DFT results

formula	case	theory	Born effective charge Z* of Nd (average) [e]	Born effective charge Z* of Zr (average) [e]	Born effective charge Z* of O (average) [e]
ZrO2:Nd (Pca2₁, 6.25% cation-site substitution, 1.56% of O sites vacant for charge balance)	(111) layer biaxially strained by -2%, one Zr30Nd2O63 quasirandom cell, no configurational averaging	r²SCAN+rVV10	4.20	5.35	-2.68